{"compound": "CdAlSbS", "space_group": "R3m", "system": "(11-20) surface, 10.6 Å film", "method": "HSE06 hybrid DFT", "surface energy per unit area [J/m^2]": 0.4}
{"compound": "In2GeTe(110)", "space_group": "I-42d, No. 122", "system": "4.5 Å thick layer", "method": "PET-OMat-S+D3(BJ) (machine-learned potential)", "surface energy per unit area [J/m^2]": 0.5}
{"compound": "Al3Pd2PtZr3(10-10)", "space_group": "P-62m, No. 189", "system": "11.9 Å thick layer", "method": "r2SCAN meta-GGA", "surface energy per unit area [J/m^2]": 2.0}
{"compound": "MoNi2", "space_group": "P6/mmm", "system": "(10-11) surface, 10.2 Å film", "method": "PET-OMat-S (machine-learned potential)", "surface energy per unit area [J/m^2]": 2.5}
{"compound": "Sc2InS", "space_group": "R-3m", "system": "(11-20) surface, 3.5 Å film", "method": "HSE06 hybrid DFT", "remark": "doubtful: it includes the strain energy of another functional's geometry", "surface energy per unit area [J/m^2]": 1.2}
{"compound": "Pd2B", "space_group": "Pnnm", "system": "(110) surface, 13.8 Å film", "method": "vdW-DF", "remark": "doubtful: it includes the strain energy of another functional's geometry", "surface energy per unit area [J/m^2]": 1.2}
{"compound": "InZn5Zr6(001)", "space_group": "Immm, No. 71", "system": "19.6 Å thick layer", "method": "r2SCAN meta-GGA", "surface energy per unit area [J/m^2]": 1.8}
{"compound": "BiSrLi(100)", "space_group": "Pnma, No. 62", "system": "4.0 Å thick layer", "method": "PET-OMat-S (machine-learned potential)", "remark": "doubtful: the cells may differ in a second way, such as a distortion that only some of them made, so their differences needn't come from the stated change", "surface energy per unit area [J/m^2]": 0.5}
{"compound": "Cr2Sr3O8(100)", "space_group": "C2, No. 5", "system": "12.9 Å thick layer", "method": "DFT-LDA", "remark": "doubtful: it includes the strain energy of another functional's geometry", "surface energy per unit area [J/m^2]": 1.0}
{"compound": "PdMnYSi2(100)", "space_group": "I-4m2, No. 119", "system": "4.0 Å thick layer", "method": "r2SCAN meta-GGA", "surface energy per unit area [J/m^2]": 1.4}
{"compound": "AlAg3La(100)", "space_group": "I4mm, No. 107", "system": "4.3 Å thick layer", "method": "GGA-PBEsol", "surface energy per unit area [J/m^2]": 1.1}
{"compound": "SnInAu2Ba(100)", "space_group": "I-4m2, No. 119", "system": "9.3 Å thick layer", "method": "PET-OMat-S (machine-learned potential)", "surface energy per unit area [J/m^2]": 0.5}
{"compound": "SrPd2ZnAl", "space_group": "I-4m2", "system": "(100) surface, 8.3 Å film", "method": "r2SCAN+D3(BJ)-ATM", "surface energy per unit area [J/m^2]": 1.2}
{"compound": "Sc2YN(11-20)", "space_group": "R-3m, No. 166", "system": "6.5 Å thick layer", "method": "DFT-LDA", "remark": "doubtful: it includes the strain energy of another functional's geometry", "surface energy per unit area [J/m^2]": 1.6}
{"compound": "SnPbSr2O6(010)", "space_group": "P21/c, No. 14", "system": "8.8 Å thick layer", "method": "r2SCAN meta-GGA", "surface energy per unit area [J/m^2]": 1.2}
{"compound": "Al4Pt4Ba(101)", "space_group": "I4/m, No. 87", "system": "8.2 Å thick layer", "method": "optB86b-vdW", "remark": "doubtful: it includes the strain energy of another functional's geometry", "surface energy per unit area [J/m^2]": 1.5}
{"compound": "TiHfSiGe(010)", "space_group": "P21/m, No. 11", "system": "5.5 Å thick layer", "method": "GGA-PBEsol", "surface energy per unit area [J/m^2]": 1.9}
{"compound": "Sn3Ag8(100)", "space_group": "C2/m, No. 12", "system": "4.5 Å thick layer", "method": "r2SCAN+SOC", "surface energy per unit area [J/m^2]": 0.9}
{"compound": "NaCa3Bi2H", "space_group": "Immm", "system": "(100) surface, 9.2 Å film", "method": "HSE06 hybrid DFT", "remark": "doubtful: it includes the strain energy of another functional's geometry", "surface energy per unit area [J/m^2]": 0.8}
{"compound": "CsCl-type LuCd", "space_group": "Pm-3m", "system": "(110) surface, 10.2 Å film", "method": "PET-MAD-S 1.6 (machine-learned potential)", "surface energy per unit area [J/m^2]": 1.2}
{"compound": "IrZr(001)", "space_group": "Cmcm, No. 63", "system": "4.3 Å thick layer", "method": "HISS", "remark": "doubtful: it includes the strain energy of another functional's geometry", "surface energy per unit area [J/m^2]": 2.1}
{"compound": "PtBa2As2(010)", "space_group": "C2/m, No. 12", "system": "8.5 Å thick layer", "method": "PET-OMat-S (machine-learned potential)", "surface energy per unit area [J/m^2]": 0.6}
{"compound": "IrFr3F6(110)", "space_group": "Fm-3m, No. 225", "system": "6.8 Å thick layer", "method": "HSE06 hybrid DFT", "remark": "doubtful: the cells may differ in a second way, such as a distortion that only some of them made, so their differences needn't come from the stated change", "surface energy per unit area [J/m^2]": 0.2}
{"compound": "tetraberyllium boride(100)", "space_group": "P4/nmm, No. 129", "system": "8.3 Å thick layer", "method": "PET-OMAD-S (machine-learned potential)", "surface energy per unit area [J/m^2]": 2.0}
{"compound": "Co2Ti2Y(100)", "space_group": "I4/mmm, No. 139", "system": "12.3 Å thick layer", "method": "r2SCAN meta-GGA", "surface energy per unit area [J/m^2]": 1.9}
{"compound": "RbNaS", "space_group": "P4/nmm", "system": "(100) surface, 7.0 Å film", "method": "GGA-PBEsol", "surface energy per unit area [J/m^2]": 0.4}
{"compound": "CrSi2-type niobium digermanide(0001)", "system": "13.5 Å thick layer", "method": "GGA-PBEsol", "surface energy per unit area [J/m^2]": 2.0}
{"compound": "Al2CuNiRu(100)", "space_group": "I4mm, No. 107", "system": "4.4 Å thick layer", "method": "SevenNet-0 (machine-learned potential)", "surface energy per unit area [J/m^2]": 2.1}
{"compound": "CrNiP", "space_group": "Pnma", "system": "(001) surface, 6.7 Å film", "method": "HSE06 hybrid DFT", "remark": "not the ground state; doubtful: it includes the strain energy of another functional's geometry", "surface energy per unit area [J/m^2]": 1.7}
{"compound": "Au4RhY5(110)", "space_group": "P4/mmm, No. 123", "system": "5.0 Å thick layer", "method": "PET-MAD-S 1.6 (machine-learned potential)", "surface energy per unit area [J/m^2]": 1.0}
{"compound": "InLaMgSr(110)", "space_group": "F-43m, No. 216", "system": "11.2 Å thick layer", "method": "PET-OMAD-S (machine-learned potential)", "surface energy per unit area [J/m^2]": 0.5}
{"compound": "NiCu2Sn4", "space_group": "C2/m", "system": "(001) surface, 5.1 Å film", "method": "DFT-LDA", "remark": "doubtful: it includes the strain energy of another functional's geometry", "surface energy per unit area [J/m^2]": 1.0}